Simulation summary

a-InGaZnO₄ cooled at a rate of 270 × 10¹² K/s, O atom (bonded to 2 In and 1 Ga at 1.83 to 2.16 Å), quenched sample no. 2, free of defects by r2SCAN with semicore states (remark: such values missed their lab check; a learned potential made the glass) → quadrupole coupling C_Q of ¹⁷O 3.94 MHz
the fcc Cu(111) / one sheet of graphene / fcc Cu(111) junction, listed from the bottom up, strained by up to 1.3%, close-packed rows parallel, the two leads aligned, taking the sheet's zigzag rows by r2SCAN+rVV10 (remark: an idealized interface) → interlayer spacing (between the lower Cu and the graphene) 3.23 Å, shortest Cu-C distance (between the lower Cu and the graphene) 3.23 Å
HfN (space group Fm3̄m), Ta solute, Δμi ≤ 0 and vacancy E_f ≥ 0 as the only bounds on the rich limits, no limits from other compounds by optB86b-vdW on r2SCAN geometries (remark: not checked against measurements) → equilibrium activation energy of diffusion as an interstitial, from its most stable site (Hf-rich) 11.79 eV, equilibrium activation energy of diffusion as an interstitial, from its most stable site (N-rich) 13.45 eV
clean Rh(111), surface Rh atom (bonded to 9 Rh, and to O of the adsorbate; 0.1 Å above the adsorbate-free surface's top heavy atom) beside intact adsorbed EtCOOH, surface coverage 1.01 nm⁻² by PBEsol ΔSCF on r2SCAN+rVV10 geometries (remark: its lab check passed, but had no case like this) → core-level Rh 3d5/2 binding energy (from the Fermi level, calibrated to one measured line) 307.09 eV, core-level Rh 3d5/2 binding-energy shift (relative to the substrate's own line) -0.13 eV
gaseous MoO2(OEt), name: ethoxodioxomolybdenum by binary-encounter-Bethe (BEB) theory on Hartree-Fock orbitals with an ωB97M-V threshold (remark: not checked against measurements; Hartree-Fock's electronic state may differ from DFT's) → electron-impact ionization rate coefficient (Maxwellian electrons, kT = 2 eV) 1.7e-16 m³/s, electron-impact ionization rate coefficient (Maxwellian electrons, kT = 3 eV) 1.5e-15 m³/s, electron-impact ionization rate coefficient (Maxwellian electrons, kT = 5 eV) 1.2e-14 m³/s, electron-impact ionization rate coefficient (Maxwellian electrons, kT = 10 eV) 7.1e-14 m³/s
AlHF2 adsorbed on Al-terminated Al3Ta(110) by detailed balance with unit sticking on optB88-vdW//rev-vdW-DF2 (remark: the same calculation in rev-vdW-DF2 missed its lab check on binding energies) → log10 of the desorption rate constant in s⁻¹ (200 °C) -4.3, log10 of the desorption rate constant in s⁻¹ (300 °C) -0.6, log10 of the desorption rate constant in s⁻¹ (400 °C) 2.0
oxygen vacancy (V_O) in the vicinity of the SiO₂/GaN(11̄00) interface, d = 2.2 Å from interface 2 into a-SiO₂, local coordination 2 × Si by HSE06 hybrid DFT (remark: one site in one model; a metastable level; this method missed its lab check) → vertical level above valence band of GaN (charge +2 to +1) 3.14 eV, relaxation energy after the vertical transition (charge +2 to +1) 2.19 eV, mass-weighted displacement ΔQ between the charge states (+2/+1) 4.3 amu^½ Å
loss of O⁻ from MoOCl(OH) on gas-phase electron attachment to leave neutral MoCl(OH) by PBE0-D3(BJ)//ωB97X-D3(BJ) (remark: not checked against measurements) → thermochemical threshold energy at 0 K 5.12 eV
amorphous HfO₂ bearing 6.7 OH groups per square nanometer, C atom (bonded to O and 2 C; one of 2 alike) of intact adsorbed acetylacetone (enol), surface coverage 0.84 nm⁻² by PBEsol ΔSCF on r2SCAN+rVV10 geometries (remark: its lab check passed, but had no case like this; one small patch, and a learned potential made the glass; less sure, as electrons probably drifted into a level that the hole pulls down) → core-level C 1s binding energy (from the vacuum level of the adsorbate-free surface, calibrated to one measured line) 292.12 eV
Sn-substituted ZrO₂ (monoclinic, P21/c) with a Sn cation fraction of 6.25%, fully relaxed Zr₃₀Sn₂O₆₄ supercell, one special quasi-random structure by HSE06 hybrid DFT (remark: not checked against measurements) → mean optical permittivity 4.49
undercoordinated Si atom with three Si neighbours near the interface of a HfO₂/SiO₂ stack on Si(001), 0.6 Å into the Si from interface 4, the lower (001) face of Si against SiO2, total charge 0, reaction: Si-H → bare Si + H on a nearby anion by HISS (remark: one path at one site in one model; the products have a lower arrangement; the same calculation in HSE06 missed its lab check) → reverse barrier 0.16 eV, reaction energy (final less initial state) 2.27 eV
alpha-quartz SiO₂, silicon-site zirconium, charge -1, spin 1/2, about C2 symmetry, nucleus: O with 1 Si at 1.58 Å and 1 Zr at 2.00 Å, 2.0 Å from the atom with the most spin, mean of 2 alike by PBEsol on HSE06 geometries (remark: a lower, rearranged state exists) → isotropic ¹⁷O hyperfine coupling a -6.04 MHz, axial ¹⁷O hyperfine coupling b (A∥ = a + 2b) -3.56 MHz, quadrupole coupling eQVzz/h of ¹⁷O -2.18 MHz, net spin on the atom (in its Voronoi cell) 0.050 electrons
nitrogen substituting for oxygen in amorphous indium zinc oxide with In:Zn = 5:1, at an O site with original In–O bond lengths of 2.09, 2.10 and 2.16 Å, EF at the CBM, referenced to ½N₂ and ½O₂ by HISS (remark: a learned potential made the glass; not checked against measurements, and a related check on crystals missed; one site in one model; may include the glass's own relaxation) → formation energy (charge +1) 5.24 eV, formation energy (charge -1) 4.18 eV
loss of F⁻ from AlHF on gas-phase electron attachment to leave neutral AlH by PBE0-D3(BJ)//ωB97X-D3(BJ) (remark: not checked against measurements) → thermochemical threshold energy at 0 K 2.04 eV
interstitial Cl in a stack of amorphous Al2O3 between Mo(110) electrodes, 2.6 Å from the electrode's outer plane at interface 1, 8.9×10¹³ per cm² by LAK (remark: one site in one model; not checked against measurements) → formation energy at the electrode's Fermi level (against Cl2 molecules) -1.57 eV
Ru vacancy in a stack of amorphous SiO2 between Ru(0001) electrodes with 1.1 more O per nm², electrode side of interface 1, 4.2 Å from the interface, 12 Ru neighbours, 10.5×10¹³ /cm² by r2SCAN meta-GGA (remark: one site in one model) → shortest distance across the vacancy, Ru-Ru 2.63 Å
bixbyite In₂O₃, indium-site zinc, indium site of C2 point symmetry, charge q = -1, scattering from mobile carriers omitted, [defect] = 1 × 10²⁶ m⁻³ by r2SCAN + T-matrix and Boltzmann transport (remark: this method missed its lab check on dopants that give free carriers; the defect's scattering is probably a little low) → lattice thermal conductivity at 300 K (with only the defect's force-constant change) 12.3 W/(m K)
amorphous In-Ga-Zn-O (In:Ga:Zn = 1:3:2), Zn atom (bonded to 5 O; to 4 O without the defect; 3.79 Å from the defect) at an O vacancy (charge +2; the missing O was bonded to 1 In, 1 Ga and 1 Zn; nearest metals Zn at 1.7 Å, Ga at 2.0 Å, In at 2.3 Å, Ga at 2.6 Å and Ga at 2.8 Å) by HSE06 on r2SCAN geometries (remark: such values missed their lab check; a learned potential made the glass) → quadrupole coupling C_Q of ⁶⁷Zn 21.7 MHz
CH₃CH₂CH₂CH₃(ads) → CH₃CH₂CH₂CH₂(ads) + H(ads) on the Mo(110) surface by optB88-vdW//rev-vdW-DF2 (remark: the same calculation in rev-vdW-DF2 missed its lab check) → activation barrier from the adsorbed reactant 0.83 eV, energy of the transition state relative to the gas-phase reactant 0.27 eV
intermediate in the Rh(SiH₃)(CO)₂ + CH₃CHCH₂ channel of the gas-phase Rh(CH₂CHCH₂)(CO)₂ + SiH₄ reaction, singlet spin state, its reacting bonds limited to the old rhodium–carbon and the new rhodium–silicon by r2SCAN-D4//ωB97X-D3(BJ) (remark: not checked against measurements) → enthalpy at 298 K relative to the separated reactants -22.7 kJ/mol
copper interstitial in amorphous Ta₂O₅, charge state q = +1, lowest-energy site per supercell, averaged over supercells by r2SCAN meta-GGA (remark: a learned potential made the glass) → Bader charge of Cu 0.81 e, net spin moment 0 μB
gaseous NbCl5, partial pressure 10 Pa in 100 Pa of N₂ by unimolecular rate theory on r2SCAN-D4//PBE0-D3(BJ) (remark: the same calculation in ωB97M-V missed its lab check on main-group rates) → log10 of an upper bound on the total one-step unimolecular decomposition rate in s⁻¹ (100 °C) -24.9, log10 of an upper bound on the total one-step unimolecular decomposition rate in s⁻¹ (200 °C) -16.0, log10 of an upper bound on the total one-step unimolecular decomposition rate in s⁻¹ (300 °C) -10.3, log10 of an upper bound on the total one-step unimolecular decomposition rate in s⁻¹ (400 °C) -6.4, temperature at which an upper bound on the total one-step unimolecular decomposition rate reaches 0.01 s⁻¹ 585 °C
amorphous Al2SiO5, reaction Si-O + NH3 → Si-NH2 + H-O of one molecule with one Si-O bond, mean over 3 typical bonds by r2SCAN+rVV10 (remark: barely checked against measurements; a learned potential made the glass; probably about 0.2 eV too low, to judge by coupled cluster on molecules; the search is unsure in glasses with a metal; at some sites the attacked bond doesn't fully break; includes the molecule's move from another atom, where it may react more easily; at some sites a higher saddle may lie on the way) → activation barrier (from the molecule's lowest state beside the bond) 2.53 eV
gas-phase reaction ZrEt(NMe2)3 → ZrEt(NMe2)2 + NMe2 by PBE0-D3(BJ) → Zr-N distance to the leaving ligand in the reactant 2.038 Å, total Wiberg-Mayer bond order to the leaving ligand 0.99, relaxed force constant of the bond that breaks 286 N/m, Bader charge on the leaving ligand in the reactant -0.58 e, electronic dissociation energy to unrelaxed fragments 404 kJ/mol